Calculated properties

- willemite-II Si3N4, under 1.5 GPa: GFN1-xTB (tight binding) enthalpy relative to the P31c structure 58.85 meV/atom